crystal	space group	case	functional	result
Co3Pd4Ni3	Cm	-2.4% uniaxial strain along [100]	GGA-PBEsol	magnetic moment 0.89 Bohr magnetons per atom
trigonal H2O6Sb2Ti	P-3m1	with the lattice vectors of H2Sb2ZrO6	LDA+U	harmonic average of the effective mass of holes over crystal directions 2.441 m_e
rhombohedral intermetallic PdAg4Cd2In	R-3m	at p = 1.5 GPa	GGA-PBE	a 4.698 Å; c 23.33 Å; mass density 9.805 g/cc; mean NN distance 2.838 Å; min. Ag–1NN distance 2.795 Å; distance from silver to the furthest atom in its first coordination sphere 3.385 Å
Au2Zn	Fd-3m	-	LDA	mean density of states in a window of roughly ±0.2 eV centred on EF 0.337 states/eV per atom